First-principles data

- Ge13C in I-4m2: GFN1-xTB (tight binding) mean atomic volume 22.5 Å³/atom
- orthorhombic Ni₂Se₃ in Cmcm: rev-vdW-DF2 mean atomic volume 20.2 Å³/atom